First-principles data

Q: What does r2SCAN+U give for LiCr2F6 (space group C2/c)?
A: The volume is 11.1 Å³ per atom.